Simulation summary

1. ZrV2WN2 [Pmma]: OFR2 average DOS within approximately ±0.4 eV of the Fermi level 0.506 states/eV per atom
2. BaLa2Co [P-3m1]: hybrid DFT (HSE06) average DOS within approximately ±0.4 eV of the Fermi level 0.862 states/eV per atom, VRH shear modulus G 8.88 GPa, isotropic Young's modulus in the Voigt–Reuss–Hill (VRH) scheme 23.42 GPa, C11 45.44 GPa, C12 18.74 GPa, C13 9.78 GPa
3. Cu14ZnIn [P4/mmm]: HISS average DOS within approximately ±0.4 eV of the Fermi level 0.208 states/eV per atom
4. Ti5CuSb3 [P63/mcm]: DFT (r2SCAN) average DOS within approximately ±0.4 eV of the Fermi level 0.675 states/eV per atom
5. ScRh2CoC [P4/mmm]: r2SCAN+SOC average DOS within approximately ±0.4 eV of the Fermi level 0.387 states/eV per atom
6. Mn5FeGe3 [P63/mcm], molybdenum replacing manganese (MoMn) (11-fold site), 1 out of 20: DFT (r2SCAN) average DOS within approximately ±0.4 eV of the Fermi level 0.560 states/eV per atom, spin polarization around the Fermi energy -36.57 %, total spin magnetic moment of the cell 73.64 Bohr magnetons, largest local spin magnetic moment μ_spin 3.584 Bohr magnetons
7. Ag6Zn6Sn [C2/m], Cd substituting for Ag (site 3 of 3), 1 in 12: HSE12 average DOS within approximately ±0.4 eV of the Fermi level 0.202 states/eV per atom
8. AgIn4SbSe8 [R3m], neutral Se vacancy (next to 1 Ag and 3 In), 28-atom cell: DFT-PBEsol average DOS within approximately ±0.4 eV of the Fermi level 0.218 states/eV per atom
9. MgTiTa [P4/nmm], aluminum replacing magnesium (AlMg), Al doping level: 25%: DFT (r2SCAN) average DOS within approximately ±0.4 eV of the Fermi level 0.882 states/eV per atom
10. Sc4AuCu2Ga [R-3m], silver replacing gold (AgAu), 1 out of 4: r2SCAN+SOC average DOS within approximately ±0.4 eV of the Fermi level 0.663 states/eV per atom
11. HfWC [P31m]: DFT-PBEsol average DOS within approximately ±0.4 eV of the Fermi level 0.478 states/eV per atom, VRH shear modulus G 140.2 GPa, isotropic Young's modulus in the Voigt–Reuss–Hill (VRH) scheme 357.0 GPa, C11 441.2 GPa, C12 161.2 GPa, C13 173.7 GPa
12. BaAu3Bi3 [P63/m], neutral barium-on-bismuth antisite (BaBi), cell size N_atoms = 28: DFT (LDA) average DOS within approximately ±0.4 eV of the Fermi level 0.391 states/eV per atom